Computed values

According to r²SCAN with semicore states, a Zn atom (bonded to 4 O at 1.95 to 2.05 Å) in amorphous InGaZnO4 (cooled at 3 K/ps) (defect-free, quenched sample 7) (remark: such values missed their lab check; a learned potential made the glass; the sign means little, as η is near 1) has a ⁶⁷Zn quadrupole coupling C_Q (eQV_zz/h) of -19.6 MHz.